Computed values

At the LDA level, trigonal MoVS4 (P-3m1) (ε_[1-100] = -1%, uniaxial) shows an electronic DOS in a window of about ±0.4 eV centered on the Fermi energy of 0.388 states/eV per atom and a max. atomic spin moment m_s of 0.000 Bohr magnetons.

At the PBE level, tetragonal VNbO4 (P-42_1m) (spin-polarized, FM) shows an electronic DOS in a window of about ±0.4 eV centered on the Fermi energy of 0.376 states/eV per atom, a spin polarisation in the vicinity of the Fermi level of 87.93 % and a max. atomic spin moment m_s of 1.679 Bohr magnetons.

According to rSCAN, Zr2Ti4NbN7 (R-3m) (at 12 GPa) has an electronic DOS in a window of about ±0.4 eV centered on the Fermi energy of 0.374 states/eV per atom.

At the rVV10 level, Ta2Pt3SSe9 (P3m1) shows an electronic DOS in a window of about ±0.4 eV centered on the Fermi energy of 0.376 states/eV per atom.

According to r2SCAN, orthorhombic NbRu3O8 (Cmmm) (under 4 GPa pressure) has an electronic DOS in a window of about ±0.4 eV centered on the Fermi energy of 0.486 states/eV per atom.

At the vdW-DF2 level, L12 Fe3Ga (magnetic moments reversed on every other (111) plane) shows an electronic DOS in a window of about ±0.4 eV centered on the Fermi energy of 1.080 states/eV per atom and a max. atomic spin moment m_s of 1.794 Bohr magnetons. When Fe3Ga (Fm-3m) is measured, the ordered moment is 1.5 μB (for Fe, 298 K, site A).

At the LDA (VWN) level, TiMo4Cr3N8 (P3m1) (at 8 GPa) shows an electronic DOS in a window of about ±0.4 eV centered on the Fermi energy of 0.546 states/eV per atom.

At the r2SCAN level, a freestanding sheet of nickel oxide (NiO) shows an electronic DOS in a window of about ±0.4 eV centered on the Fermi energy of 0.593 states/eV per atom, a spin polarisation in the vicinity of the Fermi level of -55.27 % and a max. atomic spin moment m_s of 1.162 Bohr magnetons.

According to vdW-DF-C09, rhombohedral RuFeO3 (R3m) has an electronic DOS in a window of about ±0.4 eV centered on the Fermi energy of 0.800 states/eV per atom and a max. atomic spin moment m_s of 3.190 Bohr magnetons.

According to r2SCAN, Ba3SrCo4O12 (Pm) (spins ferromagnetic) has an electronic DOS in a window of about ±0.4 eV centered on the Fermi energy of 0.370 states/eV per atom, a spin polarisation in the vicinity of the Fermi level of -93.59 % and a max. atomic spin moment m_s of 0.829 Bohr magnetons.

At the LDA+SOC level, hexagonal W3NbS8 (P-6m2) (remark: doubtful) shows an electronic DOS in a window of about ±0.4 eV centered on the Fermi energy of 0.190 states/eV per atom.

At the PBE level, rhombohedral MgTi4O8 (R-3m) shows an electronic DOS in a window of about ±0.4 eV centered on the Fermi energy of 0.337 states/eV per atom.